germanium dibromide (GeBr2) [P-3m1] / r2SCAN+rVV10 / shear modulus (Hill average): 10.48 GPa / Young's modulus (Hill average): 26.66 GPa / elastic constant C11: 47.85 GPa / elastic constant C12: 13.98 GPa / elastic constant C13: 10.03 GPa
Ta2W3Sn [Cmmm] / DFT (r2SCAN) / volume: 17.2 Å³/atom